First-principles data

* orthorhombic Co$_3$MoW$_2$ (No. 25), ε$_{biax}$ = -2.4% in the (010) plane: HISS cell volume per atom 12.5 Å^3/atom
* Ag4Hg2SiGeSe4Te4 (C2): r2SCAN m$_h$* (harmonic average over directions) 0.151 m₀
* tetragonal MnNaCsCl$_4$Br$_2$ (No. 119): PBEsol+U total magnetic moment per atom 0.33 μB/atom
* rhombohedral CrMn$_2$ZnO$_6$ (No. 146), (0001) plane strained biaxially by +1.5%, remaining dimensions unchanged: CHGNet 0.3.0 (machine-learned potential) energy difference ΔE with respect to the unstrained lattice 4.186 meV/atom, mean in-plane stress σ$_∥$ (positive = tensile) 4.471 GPa
* AgAlGeO4 (I-4), +2.4% biaxial strain in the (001) plane: PBEsol computed band gap 0.81 eV
* TiAuNiGa (F-43m): PBEsol (remark: without LO-TO splitting) ω$_{max}$(Γ) 209 cm^-1
* SbSe2 (C2/m), +2% biaxial strain in the (001) plane: GW (G0W0@r2SCAN) computed band gap 1.18 eV
* orthorhombic ordered Mg$_{0.2}$Zn$_{0.8}$O (No. 71): PBEsol lowest ω$_{opt}$(Γ) (< 0 if imaginary) 118.7 cm^-1
* rhombohedral CaGeC$_2$O$_6$ (No. 148), using the CaSnC$_2$O$_6$ cell parameters: r2SCAN computed band gap 3.98 eV
* tetragonal CuAg$_3$Co$_3$Rh (No. 115): PBEsol heat of formation 0.35 eV per atom
* tetragonal Cu$_4$Ti$_3$Co (No. 99), applied [110]–[001] shear of +5.4%: r2SCAN computed band gap 0.00 eV
* tetragonal HgBa$_2$Se$_2$F$_2$ (No. 115): PBEsol stiffness matrix element C13 39.34 GPa, stiffness matrix element C33 57.15 GPa, stiffness matrix element C44 30.96 GPa, ν$_H$ 0.292, polycrystalline longitudinal sound velocity 3.525 km s⁻¹, v$_t$ (polycrystal) 1.911 km s⁻¹